Computed values

At the rev-vdW-DF2 level, GeSi₄C₇ in Amm2, no. 38 shows an atomic volume of 13.4 Å³/atom. At the BEEF-vdW level, ordered Hf₀.₅Ti₀.₅Te₂ in C2/m, no. 12 shows an atomic volume of 30.5 Å³/atom.